Computed values

LaYO2Te (space group Cmcm, No. 63) | DFT-r2SCAN | mean atomic volume: 20.9 A^3/atom
YIrP (space group P63/mmc, No. 194) | DFT-PBE | net spin moment: 0.00 μ_B/atom
BaLa2ON2 (space group Cm, No. 8) | DFT-r2SCAN | E_form: -1.88 eV/atom
KBeB3N4 (space group P-6m2, No. 187) | DFT-r2SCAN | volumetric mass density: 1.85 g/cm³ | cohesive energy: 5.94 eV/atom
Li2BiCuI6 (space group R3, No. 146) | r2SCAN with spin-orbit coupling | electronic band gap E_g at the r²SCAN+SOC level: 1.40 eV
AgZnP (space group F-43m, No. 216) | DFT-HSE06 | volumetric mass density: 6.31 g/cm³ | energy above the convex hull of competing phases: 168 meV/atom
Lu2PdO4 (space group Cmce) | Boltzmann equation in r2SCAN | relative coherence contribution to the lattice thermal conductivity at room temperature (BTE, r2SCAN): 3 % | κ_l,avg at room temperature (r²SCAN): 14.4 W/m·K | lattice thermal conductivity anisotropy ratio κ_max/κ_min at room temperature (BTE, r2SCAN): 2.35 | smallest eigenvalue of the κ_L tensor at room temperature (r2SCAN-BTE): 8.00 W/m·K | mean relative phonon linewidth at room temperature (BTE, r2SCAN): 1.4 %
Na3AgTe2 (space group Ibam, No. 72) | rev-vdW-DF2 | calculated E_gap: 1.90 eV
Nd2LuC6 (space group I4/mmm, No. 139) | a learned potential, Reuss's bound at 300 K, on a structure that the potential relaxed and DFT didn't | Reuss bulk modulus at room temperature from a machine-learning interatomic potential: 104.9 GPa
NbRuSb half-Heusler | DFT-r2SCAN | volumetric mass density: 8.96 g/cm³ | energy above the convex hull of competing phases: -218 meV/atom | cohesive energy: 5.62 eV/atom
Sc3Ir3SiP2 (space group P-62m) | DFT-r2SCAN | resistivity ρ at 300 K: 35.7 μΩ-cm
LiH3As2O7 (space group C2/m, No. 12) | DFT-HSE06 | calculated direct gap E_g^dir: 5.85 eV
hexagonal BiPO4 (space group P3121, No. 152) | DFT-r2SCAN | volumetric mass density: 5.51 g/cm³ | energy above the convex hull of competing phases: 10 meV/atom | cohesive energy: 4.92 eV/atom [observed: density 5.534 g/cm³ (ximengite, X-ray)]
Ag2Cd5In4Se12 (space group P21) | r2SCAN+rVV10 | electron effective mass in the lightest direction: 0.11 m_0 | m*_e along the heaviest axis: 0.12 m_0 | DOS effective mass of electrons m_de: 0.11 m_0 | energy of the next band above the CBM at the same k-point, relative to the CBM: 1.22 eV | minimum CB to CB+1 separation ΔE_min around the CBM: 1.06 eV | energy separation between the CBM and the opposite-spin conduction band edge: 0.00 eV
InTaS2 (space group P-6m2, No. 187) | DFT-r2SCAN | charge-current spin polarization P_j (majority spin positive): 0.0 %
Ca4In2N (space group Cmmm, No. 65) | r2SCAN+rVV10 | integrated solar absorptance A_sol of an optically flat surface: 56 % | −Re(ε)/Im(ε) at a wavelength of 633 nm: 0.00 | optical reflectance for 633 nm light: 47 % | visible light transmittance of a film 10 nm thick: 27 % | reflectance contrast between polarisations at 633 nm: 28 points | ratio of the second-largest to the largest principal plasma energy: 0.59
Zn4SI6 (space group R3, No. 146) | DFT-HSE06 | calculated E_gap: 3.47 eV
YZn3C (space group Cmcm, No. 63) | DFT-r2SCAN | net spin moment: 0.00 μ_B/atom
Li2AuAlP2 (space group Ibam) | r2SCAN, of the electrons alone, at long wavelengths | double refraction: 1.016 | refraction index: 3.260
SnBrF (space group Aem2, No. 39) | r2SCAN+rVV10 | net spin moment: 0.00 μ_B/atom
NaBaP (space group P4/nmm, No. 129) | r2SCAN+rVV10 | net spin moment: 0.00 μ_B/atom
CuBe2BS4 (space group Pc) | DFT-HSE06 | net spin moment: 0.00 μ_B/atom
Ac4Pb3 (space group I-43d, No. 220) | r2SCAN+rVV10 | net spin moment: 0.00 μ_B/atom
Mg3NiAl3Si2 (space group P-62m, No. 189) | DFT-r2SCAN | E_form: -0.23 eV/atom
Lu2Ge2O7 (space group C2/m) | DFT-r2SCAN | net spin moment: 0.00 μ_B/atom
cubic CsCaCl3 | DFT-r2SCAN | E_form: -2.62 eV/atom
LiInSe2 (space group R-3m, No. 166) | DFT-r2SCAN | optical dielectric constant: 7.35
BiI2Br (space group Pnma, No. 62) | r2SCAN+D4 | DOS effective mass of electrons m_de: 1.97 m_0 | minimum CB to CB+1 separation ΔE_min around the CBM: 0.00 eV | electron effective mass in the lightest direction: 0.27 m_0 | m*_e along the heaviest axis: 4.01 m_0 | energy of the next band above the CBM at the same k-point, relative to the CBM: 0.15 eV | DOS effective mass m_d* for holes: 6.09 m_0
Ca3Zn3Te2O12 (space group Ia-3d) | DFT-HSE06 | calculated direct gap E_g^dir: 4.23 eV | bandgap calculated with spin–orbit coupling (SOC): 4.24 eV
YBeCl (space group P-3m1, No. 164) | r2SCAN with the coupling to phonons | γ (r2SCAN): 6.13 mJ/(mol K²)
KScTe2 (space group P3m1, No. 156) | r2SCAN+rVV10 | net spin moment: 0.00 μ_B/atom
BaRuBH (space group P4/nmm, No. 129) | DFT-r2SCAN | net spin moment: 0.00 μ_B/atom